Simulation summary

| formula | case | functional | remark | result |
|---|---|---|---|---|
| free-standing HfO2 slab (parent phase: monoclinic P21/c, orientation: (-111), cation layers: 6) | 2 H2O adsorbed per face, 2 La for Hf and 1 O vacancy per 44 Å² cell, dopants in the second cation layer | PBEsol on r2SCAN+rVV10 geometries | not checked against measurements | reaction energy for La doping that consumes hexagonal La2O3 and yields monoclinic HfO2 0.751 eV per La |
| free-standing ZrO2 slab (parent phase: monoclinic P21/c, orientation: (-111), cation layers: 6) | with 2 H2O taken up on each face, doped with 1 La for Zr and 1 interstitial H per 44 Å² cell, dopants in the second cation layer | r2SCAN+rVV10 | not checked against measurements | dopant formation energy with H2O and hexagonal La2O3 as sources and monoclinic ZrO2 as sink 0.668 eV per La |